Simulation summary

Task: estimate the PBEsol result for a F substitutional on N (F$_{\mathrm{N}}$) in trigonal TaNbCN (P3m1) (doped with 11.1% fluorine).
Answer: near-Fermi-level density of states (DOS, window half-width ≈ 0.4 eV) 0.446 states/eV per atom